r2SCAN run on GaB4P4Sb [I-4], neutral H interstitial, 30-atom cell finished: maximum atomic displacement in the host lattice = 0.462 angstrom
r2SCAN+D3(BJ)-ATM run on Ti4SnC2P [P-6m2] finished: average volume per atom = 13.6 A^3/atom